Simulation summary

formula, theory, remark, adsorption energy from the free atom (negative if bound) [eV]
P_1 on Al(111), RPBE, not checked against measurements, -4.088
Pd_1 on Cu(100), DFT (PBEsol), the same calculation in r2SCAN+rVV10 missed its lab check on metal adatoms, -3.917
single Hf adatom on monolayer MoSe2, rev-vdW-DF2, "the same calculation in r2SCAN+rVV10 missed its lab check on metal adatoms; the adatom is metastable, as it's lower once it enters or rearranges the surface; functionals disagree on its spin", -2.179
Pb_1 on W(110), RPBE, the same calculation in r2SCAN+rVV10 missed its lab check on metal adatoms, -3.591
single W adatom on one layer of pseudomorphic Cu on Ir(111), DFT (PBEsol), "the same calculation in r2SCAN+rVV10 missed its lab check on metal adatoms; the adatom is metastable, as it's lower once it enters or rearranges the surface; it's partly embedded in the top layer; the added element's arrangement is assumed", -6.083
O monomer on bare GaAs(110), r2SCAN+rVV10, not checked against measurements, -4.381
a single Ru adatom on Au(111) under 3% of biaxial tension, RPBE, "the same calculation in r2SCAN+rVV10 missed its lab check on metal adatoms; the adatom is metastable, as it's lower once it enters or rearranges the surface", -2.785
single H adatom on the bare wurtzite ZnO(10-10) surface, DFT (PBEsol), not checked against measurements, -2.620
individual silicon adatom on the surface of monolayer 1T-HfSe2, DFT (PBEsol), not checked against measurements, -3.211
one Hf atom adsorbed on a monolayer of h-BN, DFT (PBEsol), the same calculation in r2SCAN+rVV10 missed its lab check on metal adatoms, -1.066
a single Ti adatom on Os(0001), RPBE, the same calculation in r2SCAN+rVV10 missed its lab check on metal adatoms, -5.772
lone chromium adatom on otherwise adsorbate-free β-Si3N4(0001), rev-vdW-DF2, "the same calculation in r2SCAN+rVV10 missed its lab check on metal adatoms; the adatom is metastable, as it's lower once it enters or rearranges the surface; it lies within the top layers, so is no ordinary adatom; functionals disagree on its spin; the surface is metastable, as it has a lower form", -4.100
isolated Pb adatom on the clean (001) surface of tetragonal β-Mo2N-type W2N, r2SCAN+rVV10, "this method missed its lab check on metal adatoms; the slab's magnetism may be an artefact; the surface is metastable, as it has a lower form", -4.348
W monomer on bare TiC(100), rev-vdW-DF2, the same calculation in r2SCAN+rVV10 missed its lab check on metal adatoms, -5.611
In monomer on bare TaC(100), r2SCAN+rVV10, this method missed its lab check on metal adatoms, -2.417
a single N adatom on Zr(0001), r2SCAN+rVV10, "not checked against measurements; the adatom is metastable, as it's lower once it enters or rearranges the surface; the slab's magnetism may be an artefact", -7.953